First-principles data

Task: estimate the r2SCAN result for a (110)-oriented slab of Ba$_{3}$Ag$_{5}$ (about 9 Å thick, with La for the outermost Ba).
Answer: E$_{vac}$ − E$_{F}$ 2.87 eV

Task: estimate the PET-OMat-S (machine-learned potential) result for the (11-20) facet of AlNbC$_{2}$ (R-3m, no. 166) (7.8 Å film).
Answer: surface energy γ 2.54 J/m2

Q: What does r²SCAN+SOC give for a neutral vacancy on the zirconium sublattice (site 2 of 3) in ordered Hf$_{0.375}$Zr$_{0.625}$N (P-1, no. 2) (32-atom cell, from the pure elements) (remark: doubtful: it includes the strain energy of another functional's geometry)?
A: The E$_{f}$ is 2.45 eV.

Q: What does r2SCAN give for the (010) facet of Cs$_{2}$BaI$_{4}$ (C2/m, no. 12) (10.1 Å film)?
A: The ionization potential is 5.86 eV.

Task: estimate the PBEsol result for lead replacing ruthenium in Ru$_{2}$Al$_{3}$ (I4/mmm, no. 139) (1 in 18).
Answer: near-Fermi-level density of states (DOS, window half-width ≈ 0.4 eV) 0.254 states/eV per atom

Q: What does PBEsol give for the (100) surface of Hf2ZrNi (Pnma) (8.8 Å film)?
A: The near-Fermi-level density of states (DOS, window half-width ≈ 0.2 eV) is 1.062 states/eV per atom.

Q: What does PBEsol give for the (101) facet of ScTi$_{2}$Ga$_{4}$ (I4/mmm, no. 139) (12.5 Å film)?
A: The surface energy γ is 1.62 J/m2.

Task: estimate the r2SCAN result for Pt$_{4}$Pd$_{3}$Sb (I4/mmm, no. 139).
Answer: formation energy per atom -0.16 eV per atom

Q: What does PET-OMAD-S (machine-learned potential) give for AuInSn2 (R3m) (remark: doubtful: it relaxed to a cell whose proportions differ from the given one's by over 8%)?
A: The wavenumber of the lowest-lying optical phonon at the Brillouin zone centre (negative if imaginary) is 73.65 cm⁻¹.

Q: What does r2SCAN give for the (100) facet of ordered In$_{0.6}$Ga$_{0.4}$P (I-4m2, no. 119) (8.0 Å film)?
A: The CBM depth below vacuum is 3.93 eV.

Q: What does HSE06 give for a neutral zirconium antisite on the germanium site in ordered Zr$_{0.5}$Ti$_{0.5}$Ge$_{0.5}$Si$_{1.5}$ (C222$_{1}$, no. 20) (36-atom cell)?
A: The near-Fermi-level density of states (DOS, window half-width ≈ 0.4 eV) is 0.322 states/eV per atom.

Q: What does HSE06 give for the (100) surface of TaCo2Ni (I-4m2) (3.6 Å film)?
A: The calculated E$_{g}$ is 0.00 eV.